DFT results

Crystal  Space group  Functional  E$_{form}$ [eV/atom]
NbWMo$_{2}$Ge$_{8}$  Pmmm  MACE-MPA-0 (machine-learned potential)  -0.14